First-principles data

When an In atom (with a share of the trapped electrons; neighbours O at 2.07, 2.12, 2.32 and 2.51 Å; nearest metal In at 2.74 Å; 2.64 Å from the defect) at interstitial H (charge -1; as a hydroxyl; nearest metals In at 2.6 Å, Ga at 2.7 Å, In at 2.8 Å, In at 2.9 Å and In at 2.9 Å) in amorphous In-Ga-Zn oxide (In:Ga:Zn = 2:2:1) is calculated with LAK ΔSCF on r2SCAN geometries (remark: not checked against measurements; a learned potential made the glass; the structure isn't a minimum in HSE06; metals trap two of the electrons, and in HSE06 such forms are almost never as stable as charge +1; includes a lasting rearrangement of the glass; without the cell's charged background, about 0.2 eV higher per unit of positive charge), the indium 3d core-level binding energy minus its mean value in the film without defects is -0.57 eV.